Within r²SCAN, TaWAs2 (space group Imm2) (on the lattice of TaNbAs2) is found to have a density of states within about 0.2 eV of the Fermi energy of 0.362 states/eV per atom and a ⟨vF⟩ of 4.823 10⁵ m/s.

ZrIrCu (space group Cmcm) (at 10 GPa) was studied in HSE, where its density of states within about 0.2 eV of the Fermi energy equals 0.462 states/eV per atom.

Within LDA, BaGa3In (space group I4mm) is found to have a density of states within about 0.2 eV of the Fermi energy of 0.333 states/eV per atom.

Ta2Se (space group P4/nmm) (-0.8% uniaxial strain along [110]) was studied in GGA-PBEsol, where its density of states within about 0.2 eV of the Fermi energy equals 0.680 states/eV per atom.

Hf2Ru6B (space group Fm-3m) was studied in SCAN+rVV10, where its density of states within about 0.2 eV of the Fermi energy equals 1.097 states/eV per atom.

Within OFR2, MnAgF6 (space group R-3) is found to have a density of states within about 0.2 eV of the Fermi energy of 0.676 states/eV per atom, a DOS spin polarization near EF of 99.95 % and a maximum local spin moment of 2.529 μB.

NbTiZnIn (space group P4mm) (fixed HfTiZnIn cell) was studied in LDA, where its density of states within about 0.2 eV of the Fermi energy equals 0.708 states/eV per atom and its ⟨vF⟩ equals 3.008 10⁵ m/s.

Within LDA, YPt3B (space group P4mm) is found to have a density of states within about 0.2 eV of the Fermi energy of 0.180 states/eV per atom.

Within r²SCAN, HfTiAg4Al2 (space group P-6m2) (fixed HfTiPd4Al2 cell) is found to have a density of states within about 0.2 eV of the Fermi energy of 0.502 states/eV per atom.

Within HSE, VMo3N4 (space group P-6m2) (+3.6% shear strain between [0001] and [1-100]) is found to have a density of states within about 0.2 eV of the Fermi energy of 0.287 states/eV per atom.

Within HSEsol+SOC, AlHf4N4 (space group I4/m) is found to have a density of states within about 0.2 eV of the Fermi energy of 0.363 states/eV per atom.

Hg2GeSiBi4 (space group I-4) was studied in HSE, where its density of states within about 0.2 eV of the Fermi energy equals 0.076 states/eV per atom.

HfNb2Ru3 (space group P4/mmm) was studied in HSEsol, where its density of states within about 0.2 eV of the Fermi energy equals 0.706 states/eV per atom.

Lu3NbN4 (space group Cmmm) (fixed Sc3NbN4 cell) was studied in r2SCAN+SOC, where its density of states within about 0.2 eV of the Fermi energy equals 0.212 states/eV per atom.

Within GGA-PBEsol, Ir2InPb (space group P4/mmm) is found to have a density of states within about 0.2 eV of the Fermi energy of 0.369 states/eV per atom, a ⟨vF⟩ of 7.014 10⁵ m/s, a GH of 41.19 GPa, a Hill-averaged Young's modulus of 114.3 GPa, an elastic stiffness c11 of 256.4 GPa and an elastic stiffness c12 of 99.31 GPa.

YNiZnSi2 (space group I-4m2) was studied in LAK, where its density of states within about 0.2 eV of the Fermi energy equals 0.222 states/eV per atom.